Computed values

Calculations on Rb$_{2}$SeCl$_{4}$I$_{2}$ in I4/mmm with HSE06 hybrid DFT yield a calculated band gap of 2.1 eV. Calculations on NaSbTe$_{2}$ in R3m with r2SCAN meta-GGA yield a ΔE$_{f}$ of -0.5 eV atom⁻¹. Calculations on HfCuGaAl in Pmmm with PET-MAD-S 1.6 (machine-learned potential) yield a ΔE$_{f}$ of -0.4 eV atom⁻¹. Calculations on Y$_{3}$In$_{2}$Al in P4/mmm with r2SCAN+SOC yield a V/N of 25 Å³/atom. With DFT (PBEsol), we obtain for La$_{6}$N$_{2}$Se$_{3}$S in C2 a ΔE$_{f}$ of -1.8 eV atom⁻¹. Calculations on Li4Rh4PbSi3 in I4mm with DFT (PBEsol) yield a C$_{33}$ of 78.82 GPa, a C$_{44}$ of 7.18 GPa and a Poisson's ratio (Hill) of 0.323. With rVV10, we obtain for Pt$_{2}$ZrS$_{3}$Se$_{3}$ in P3m1 (at 2 gigapascals) (remark: without LO-TO splitting) a maximum zone-center phonon frequency (no LO-TO splitting) of 312 1/cm. Calculations on NaGeSb in P3m1 with DFT (PBEsol) (remark: without LO-TO splitting) yield a maximum zone-center phonon frequency (no LO-TO splitting) of 222 1/cm. With PBEsol+DMFT, we obtain for ZrTi$_{3}$Te$_{8}$ in R-3m a largest screened d-shell local moment in the paramagnetic phase of 0.085 μB, a highest instantaneous on-site magnetic moment of the d electrons of 1.533 μB and a quasiparticle mass renormalization of 1.135. With DFT (PBEsol), we obtain for V5MoSi2 in P-4m2 (remark: doubtful) a bulk resistivity at room temperature of 159 uOhm cm. Calculations on TlPbGaF$_{6}$ in P3 with DFT (PBEsol) yield a C$_{33}$ of 11.03 GPa, a C$_{44}$ of 10.99 GPa, a Poisson's ratio (Hill) of 0.191, a longitudinal wave speed c$_{L}$ in a polycrystal of 2.008 km s⁻¹, an isotropic aggregate V$_{S}$ of 1.240 km s⁻¹ and a θ$_{D}$ from elastic constants of 160.3 K. Calculations on sodium trisulfide in Fdd2 with r2SCAN meta-GGA (remark: doubtful) yield a conduction-band effective mass of 1.40 m_0.